Simulation summary

a calcium selenide (100)/RbHoSe2 (0001) heterostructure was studied in r²SCAN+rVV10 with HSE06 band edges (remark: 4f levels left out), where its valence band offset of CaSe with respect to RbHoSe2 equals -2.76 eV and its conduction band offset of CaSe with respect to RbHoSe2 equals -2.48 eV.
a lithium chloride (100)/Si2CN4 (100) heterostructure was studied in r²SCAN+rVV10 with HSE06 band edges, where its valence band offset of LiCl with respect to Si2CN4 equals -1.32 eV and its conduction band offset of LiCl with respect to Si2CN4 equals 0.808 eV.